compound; space group; system; theory; remark; result
bare Ru(0001); -; "HfCl4 adsorbed on a full inhibitor layer of isopropanol (bound by iPrOH → C3H7O* + ½ H2; 3.8 per nm²), 1.57 nm² cell"; r2SCAN+rVV10; it binds more strongly between the inhibitors; "d_min(Hf_molecule–H_inhibitor) 2.93 Å; height of the precursor Hf atom above the topmost heavy atom of the undisturbed layer 2.7 Å; Q_Bader(adsorbate) -0.01 e"
Al-substituted wurtzite Zn₀.₆₇Mg₀.₃₃O (cation-site fraction 8.33%) with compensating cation vacancies (cation-site fraction 4.17%); -; zero external stress, random alloy modelled by one Zn₂₆Mg₁₆Al₄O₄₈ SQS; LDA; not checked against measurements; k_t^2 20.3 %
gaseous SiMeF3; -; name: trifluoro(methyl)silane; ωB97M-V//ωB97X-D3(BJ); -; "contribution of carbon 2p atomic orbitals to the molecular orbital that loses an electron on vertical ionization 53 %; contribution of fluorine 2p atomic orbitals to the molecular orbital that loses an electron on vertical ionization 28 %; contribution of hydrogen 1s atomic orbitals to the molecular orbital that loses an electron on vertical ionization 6 %; contribution of silicon 3s atomic orbitals to the molecular orbital that loses an electron on vertical ionization 4 %; vacated-MO fraction outside the free atoms' occupied AO shells (vertical ionization) 4 %; RMS radius of the vertically ionized orbital 1.6 Å"
reactant complex of the gas-phase oxygen transfer Ru(PhEt) + N2O → RuO(PhEt) + N2; -; "triplet; PhEt: ethylbenzene"; ωB97X-D3(BJ); -; "Ru–N distance for the extra bond between the two reactants 2.21 Å; Ru-N MBO (additional reactant–reactant bond) 0.42; net Hirshfeld charge on the first reactant moiety 0.38 e; fragment spin population of reactant 1 1.03"
hexagonal TaN (tantalum mononitride); P6̄m2, No. 187; (112̄0) cleavage, WC prototype, cleavage across a 1.47 Å interplanar gap, each surface terminated by both Ta and N; r²SCAN; "not checked against measurements; r2SCAN probably overstates the clean faces' magnetism"; "relaxed work of separation W_sep in the 1×1 surface cell (both surfaces combined) 6.81 J m-2; ideal work of separation W_sep to create two unrelaxed surfaces 7.94 J m-2; ideal cleavage strength (rigid separation) 67.7 GPa; crack opening at the maximum of the traction–separation curve 0.55 Å; unrelaxed cleavage energy per broken bond 1.82 eV"
OH-terminated amorphous HfO₂ (6.7 OH nm⁻²); -; "reaction O-H* + MoO2Cl2 → O-MoO2Cl* + HCl at a full inhibitor layer of butylphosphonic acid (bound by BuPO3H2 + OH* → PC4H10O3* + H2O; 3.3 per nm²), less one molecule per cell,, simulation cell cross-section 1.19 nm²"; r2SCAN+rVV10; one patch of a glass that a learned potential made; "net Bader charge of the reacting O atom at the TS -1.24 e; net Bader charge of the reacting H atom at the TS 0.43 e; net Bader charge of the reacting Mo atom at the TS 2.62 e; net Bader charge of the reacting Cl atom at the TS -0.49 e"
(Ca, Zr)-codoped w-AlN with Ca on 8.33% and Zr on 8.33% of cation sites; -; (0001) monodomain film, in-plane biaxial strain +3%, a single quasi-random Al₄₀Ca₄Zr₄N₄₈ configuration; PBEsol; the same calculation in r2SCAN+rVV10 missed its lab check; d33,eff of a clamped film along the film normal 14.12 pm/V
monoclinic Hf₀.₅Zr₀.₅O₂, space group P21/c, with Ge substituted on 6.25% of the cation sublattice; -; epitaxially strained to the (111) plane of the polar phase at +3% biaxial strain, in its own lowest-energy orientation, single Hf₁₅Zr₁₅Ge₂O₆₄ SQS; PBEsol; not checked against measurements; "short lattice constant of the pseudocubic cell 4.966 Å; intermediate pseudo-cubic cell parameter 5.164 Å; largest of the three pseudocubic cell lengths 5.302 Å"
one In atom dissolved in the fluorosilicate dielectric (SiOF) with 7% F; -; in the 0 charge state, mean over the most stable site of each cell; r²SCAN; "this method missed its lab check; the glass is a bond-switching model"; distance from In to its nearest neighbor 2.89 Å
4H-SiC; P63mc; B on Si's site next to a vacancy of C, on the hexagonal site of C and the quasi-cubic site of Si, net spin 1 μB at charge 0 and 0 μB at charge -1; HISS; this method missed its lab check; "E(0/-1) - E_VBM 3.10 eV; E_CBM - E(0/-1) 0.59 eV"
K single atom on pristine 1T-phase PtSe₂ monolayer, free-standing; -; at the highest point of the minimum-energy path through the sheet; r2SCAN+rVV10; -; total magnetisation 1 Bohr magnetons
amorphous SiO₂ surface bearing 1.4 free OH groups per square nanometer; -; etch step (*O)3Si(OH) + HF(g) + HF(g) → (*O)2SiF(OH) + *OH + HF(g) (HF breaking the Si-O back bond, with a second HF as the proton's relay), Si site with initial Si-O bond lengths of 1.62, 1.63, 1.65 and 1.66 Å, cleavage of the 1.66 Å bond, 1.45 nm² surface cell; transition-state theory on rev-vdW-DF2//r2SCAN+rVV10; "r2SCAN+rVV10 missed its lab check on barriers; a higher saddle may lie on the way; a lower adsorbed state, with the proton already passed, may exist; one patch of a glass that a learned potential made; one site of one small amorphous model; the surface is metastable, as it has a lower form"; "log₁₀[k(25 °C)/s⁻¹] for reaction from the adsorbed complex -1.7; log₁₀[k(250 °C)/s⁻¹] for reaction from the adsorbed complex 4.5; log₁₀[k(600 °C)/s⁻¹] for reaction from the adsorbed complex 7.8"